Ta5VRh2 (P-4m2) / r2SCAN / absorption of a small sphere in water (400 to 700 nm): 9.7 μm²/μm³ / absorption of a small sphere in water (700 to 1350 nm): 2.9 μm²/μm³
Ca4 Pd3 (R-3m) / r2SCAN / absorption of a small sphere in water (400 to 700 nm): 36 μm²/μm³ / absorption of a small sphere in water (700 to 1350 nm): 5.0 μm²/μm³
P1 S1 Y1 (P4/nmm) / r2SCAN / absorption of a small sphere in water (400 to 700 nm): 23 μm²/μm³ / absorption of a small sphere in water (700 to 1350 nm): 5.4 μm²/μm³
Hf2 Pt9 Ti1 (P4/mmm) / r2SCAN / absorption of a small sphere in water (400 to 700 nm): 6.8 μm²/μm³ / absorption of a small sphere in water (700 to 1350 nm): 1.9 μm²/μm³
La1 Se8 Zr4 (R-3m) / r²SCAN+rVV10 / absorption of a small sphere in water (400 to 700 nm): 16 μm²/μm³ / absorption of a small sphere in water (700 to 1350 nm): 11 μm²/μm³
In1 Pt1 Rh1 Zn1 (Pmmm) / r2SCAN / absorption of a small sphere in water (400 to 700 nm): 19 μm²/μm³ / absorption of a small sphere in water (700 to 1350 nm): 5.9 μm²/μm³
BaIn6 (P4/nbm) / r2SCAN / absorption of a small sphere in water (400 to 700 nm): 11 μm²/μm³ / absorption of a small sphere in water (700 to 1350 nm): 3.8 μm²/μm³
D024 TiNi3 / r2SCAN / absorption of a small sphere in water (400 to 700 nm): 7.0 μm²/μm³ / absorption of a small sphere in water (700 to 1350 nm): 2.0 μm²/μm³
Bi2 Ga1 La7 N2 (I4/mmm) / r²SCAN+rVV10 / absorption of a small sphere in water (400 to 700 nm): 17 μm²/μm³ / absorption of a small sphere in water (700 to 1350 nm): 8.5 μm²/μm³
Pd9 Sb2 Ti1 (P4/mmm) / r2SCAN / absorption of a small sphere in water (400 to 700 nm): 12 μm²/μm³ / absorption of a small sphere in water (700 to 1350 nm): 3.7 μm²/μm³
LaIr4B4 (P42/n) / r2SCAN / absorption of a small sphere in water (400 to 700 nm): 11 μm²/μm³ / absorption of a small sphere in water (700 to 1350 nm): 4.9 μm²/μm³
Sr4La2Bi3O2 (I4/mmm) / r²SCAN+rVV10 / absorption of a small sphere in water (400 to 700 nm): 9.2 μm²/μm³ / absorption of a small sphere in water (700 to 1350 nm): 2.1 μm²/μm³
La2 Pt1 Zn2 (C2/m) / r2SCAN / absorption of a small sphere in water (400 to 700 nm): 28 μm²/μm³ / absorption of a small sphere in water (700 to 1350 nm): 4.7 μm²/μm³
Ga1 Pd3 Sn4 Y2 (P-4m2) / r2SCAN / absorption of a small sphere in water (400 to 700 nm): 14 μm²/μm³ / absorption of a small sphere in water (700 to 1350 nm): 5.4 μm²/μm³
HoPd2Sn (Fm-3m) / r2SCAN / absorption of a small sphere in water (400 to 700 nm): 24 μm²/μm³ / absorption of a small sphere in water (700 to 1350 nm): 5.8 μm²/μm³
CrSbS2 (R-3m) / r2SCAN / absorption of a small sphere in water (400 to 700 nm): 17 μm²/μm³ / absorption of a small sphere in water (700 to 1350 nm): 8.9 μm²/μm³
As1 Bi1 O1 Sc3 (P2_1/m) / r2SCAN / absorption of a small sphere in water (400 to 700 nm): 12 μm²/μm³ / absorption of a small sphere in water (700 to 1350 nm): 6.3 μm²/μm³
Ba5CaMg4 (P4/mmm) / r2SCAN / absorption of a small sphere in water (400 to 700 nm): 33 μm²/μm³ / absorption of a small sphere in water (700 to 1350 nm): 11 μm²/μm³
In3 Ni2 Ti3 (P-62m) / r2SCAN / absorption of a small sphere in water (400 to 700 nm): 14 μm²/μm³ / absorption of a small sphere in water (700 to 1350 nm): 4.1 μm²/μm³
Ti6Sn2P (P-62m) / r2SCAN / absorption of a small sphere in water (400 to 700 nm): 15 μm²/μm³ / absorption of a small sphere in water (700 to 1350 nm): 4.3 μm²/μm³
Ca2 Lu1 Se3 (P-3m1) / r2SCAN / absorption of a small sphere in water (400 to 700 nm): 5.7 μm²/μm³ / absorption of a small sphere in water (700 to 1350 nm): 29 μm²/μm³
Fe1 Mn5 V4 (P4/mmm) / r2SCAN / absorption of a small sphere in water (400 to 700 nm): 9.9 μm²/μm³ / absorption of a small sphere in water (700 to 1350 nm): 5.8 μm²/μm³
Ag1 Br4 Cl2 Cs2 Cu1 (I4/mmm) / r²SCAN+U+rVV10 / absorption of a small sphere in water (400 to 700 nm): 18 μm²/μm³ / absorption of a small sphere in water (700 to 1350 nm): 22 μm²/μm³
Ba4 Br2 Ge1 Se1 (P2/m) / r²SCAN+rVV10 / absorption of a small sphere in water (400 to 700 nm): 12 μm²/μm³ / absorption of a small sphere in water (700 to 1350 nm): 6.0 μm²/μm³